Q: What does HSE06 give for BiInPt2Hf2 (No. 122)?
A: The calculated maximum bandgap in the neighbourhood of the Fermi energy is 1.077 eV and the calculated highest occupied to lowest unoccupied eigenvalue gap is 1.077 eV.

Task: estimate the HSE06 result for substitutional Pt in body-centered tetragonal indium (1 out of 32).
Answer: substitutional energy -0.70 eV

Q: What does PBEsol give for a neutral Ba vacancy (next to 2 Rh) in Ba5RhAu2 (Pbam) (32-atom cell, from the pure elements)?
A: The defect formation energy is 1.63 eV.

Task: estimate the HSE06 result for KCO2H (No. 63).
Answer: calculated E_gap 6.22 eV

Task: estimate the r2SCAN result for a Ni-on-Rh substitution in ZnCo2RhSc4 (No. 166) (1 out of 4).
Answer: substitutional energy 1.14 eV

Task: estimate the TM result for the (110) facet of BiAgSr2 (No. 225) (film thickness 14.0 Å) (remark: doubtful: it includes the strain energy of another functional's geometry).
Answer: γ_surf 0.63 J/m^2

Q: What does HSE03 give for the (101) facet of rutile vanadium dioxide (film thickness 9.5 Å) (remark: doubtful)?
A: The electron affinity χ is 5.15 eV.

Q: What does r2SCAN give for NiPd5GeSi2 (No. 38)?
A: The atomic volume is 14.0 Å³/atom.

Task: estimate the HSE06 result for the (10-10) facet of PtZrSi (No. 189) (film thickness 3.8 Å) (remark: doubtful: the run may have ended in a false, metastable or unconverged electronic or spin state).
Answer: work function φ 4.69 eV

Q: What does r²SCAN+D3(BJ) give for In3Se4 (No. 166)?
A: The formation energy from the elements is -0.66 eV per atom.

Task: estimate the HSE06 result for Al2BaTe4 (No. 125).
Answer: calculated maximum bandgap in the neighbourhood of the Fermi energy 2.330 eV and calculated highest occupied to lowest unoccupied eigenvalue gap 2.330 eV

Task: estimate the HSE06 result for the (11-20) facet of AgNiPt2 (No. 166) (film thickness 8.2 Å) (remark: doubtful: it includes the strain energy of another functional's geometry).
Answer: γ_surf 1.69 J/m^2